Calculated properties

[r²SCAN] Cl6 Li2 Rb1 Y1 (R-3), at 2 gigapascals: unit cell dimension a = 6.398 Å, unit-cell edge length c = 22.47 Å, calculated density = 2.508 g/cm³, average nearest-neighbour interatomic distance = 2.561 Å, min. Rb–1NN distance = 3.150 Å, maximum distance from Rb to its first-shell neighbors = 3.150 Å
[PET-OMAD-S (machine-learned potential)] dimanganese phosphide (Mn2P) (I4/mcm), +3.6% shear, axes [001] and [110]: energy relative to the unstrained structure = 5.102 meV atom⁻¹, shear stress = 4.436 GPa
[HSE06] As2 Ca2 Cs1 Rb1 (P4mm): volume = 36.4 Å3/atom
[vdW-DF-cx] B2 N1 P1 (I-42d), under uniaxial strain of +2% in the [100] direction, other dimensions fixed: energy relative to the unstrained structure = 5.136 meV atom⁻¹, uniaxial normal stress (compression negative) = 9.385 GPa
[HSE06] Ag4 Au1 Sn1 (C2): density of states within about 0.2 eV of the Fermi energy = 0.221 states/eV per atom
[SOGGA] As4 Ge1 Hg2 Si1 (I-4), +2% [001] uniaxial strain: energy relative to the unstrained structure = 1.461 meV atom⁻¹, uniaxial normal stress (compression negative) = 1.008 GPa
[LDA] NbMoAs2 (Imm2): density of states within about 0.2 eV of the Fermi energy = 0.425 states/eV per atom, average Fermi velocity = 4.219 10⁵ m/s
[PBEsol] In3 P2 (R-3m), with the lattice vectors of In3As2 (remark: without LO-TO splitting): highest optical phonon frequency at Γ = 190 cm⁻¹
[PBEsol] Li1 O6 Pb2 Sc1 (R3): VRH shear modulus G = 51.97 GPa, Young's modulus (Voigt–Reuss–Hill average) = 133.6 GPa, elastic stiffness coefficient c11 = 186.9 GPa, elastic stiffness coefficient c12 = 83.35 GPa, elastic stiffness coefficient c13 = 62.27 GPa
[TM] AlB2-type zirconium boride (P6/mmm): density of states within about 0.4 eV of the Fermi energy = 0.097 states/eV per atom
[SG4] Na1 Nb2 O6 Rb1 (Pm) (remark: doubtful: the cell's symmetry or starting geometry may have kept it from a lower structure): one-third of the trace of the high-frequency dielectric tensor = 5.333
[r²SCAN] Ga1 Ir1 Rh1 Zn1 (F-43m), (110) biaxial strain, ε = -1.5%: lowest Γ-point phonon frequency excluding acoustic modes (imaginary reported as negative) = 163.6 cm⁻¹
[BEEF-vdW] In2 Se4 Sr1 (I422): elastic stiffness coefficient c13 = 12.32 GPa, elastic stiffness coefficient c33 = 75.40 GPa, elastic stiffness coefficient c44 = 13.28 GPa, VRH Poisson's ratio = 0.268, longitudinal sound velocity vl (polycrystalline) = 3.009 km/s, shear sound speed (polycrystalline) = 1.693 km/s
[rev-vdW-DF2] Ge1 Hf2 (I4/mcm): volume = 19.3 Å3/atom
[r2SCAN0] As1 In6 N1 P4 (R3), (0001) biaxial strain, ε = -1%: theoretical band gap = 1.38 eV
[PBEsol+SOC] V3Cu (Pm-3n): magnetization M = 0.19 μB per atom